DFT results

DFT (r2SCAN) gives C segregated to the Σ11 (332)[11̄0] symmetric tilt GB in face-centred cubic Cu (interstitial solute, areal density 0.83 nm⁻²) a minimum C–Cu separation of 2.05 Å, a Bader charge qB of the C impurity of -1.03 e and an expansion normal to the boundary relative to the clean boundary of 0.03 Å.